First-principles data

DFT-r2SCAN gives the point defect Bi_Zr in baddeleyite (ZrO₂) (charge -1) (remark: such values missed their lab check, which had only other elements) an initial-state Zr 3d binding-energy shift from the perfect crystal (one atom 3.4 Å from the defect's centre) of -0.21 eV, an initial-state Zr 3d binding-energy shift from the perfect crystal (mean over 3 atoms 3.5 Å from the defect's centre, the lower in value of 2 sorts there) of -0.22 eV, an initial-state Zr 3d binding-energy shift from the perfect crystal (mean over 2 atoms 3.5 Å from the defect's centre, the higher in value of 2 sorts there) of -0.17 eV, an initial-state Zr 3d binding-energy shift from the perfect crystal (one atom 3.6 Å from the defect's centre) of -0.20 eV and an initial-state Zr 3d binding-energy shift from the perfect crystal (one atom 4.0 Å from the defect's centre) of -0.25 eV.
DFT-r2SCAN predicts that F_O–N_O in ordered Hf₀.₅Zr₀.₅O₂ (Pc) (polar orthorhombic phase, Hf and Zr in alternate (001) planes, charge -2, on the O site with 2 Zr at 2.04 to 2.16 Å and 1 Hf at 2.13 Å and the O site with 2 Hf at 2.12 to 2.24 Å and 2 Zr at 2.15 to 2.26 Å) (remark: such values missed their lab check, which had only other elements) has an initial-state Zr 3d binding-energy shift from the perfect crystal (one atom 1.7 Å from the defect's centre) of -0.77 eV, an initial-state Hf 4f binding-energy shift from the perfect crystal (one atom 2.4 Å from the defect's centre) of -0.47 eV, an initial-state Hf 4f binding-energy shift from the perfect crystal (one atom 3.0 Å from the defect's centre) of 0.04 eV, an initial-state Zr 3d binding-energy shift from the perfect crystal (one atom 3.0 Å from the defect's centre) of -0.11 eV, an initial-state Zr 3d binding-energy shift from the perfect crystal (one atom 3.2 Å from the defect's centre) of -1.23 eV and an initial-state Hf 4f binding-energy shift from the perfect crystal (one atom 3.2 Å from the defect's centre) of -0.43 eV.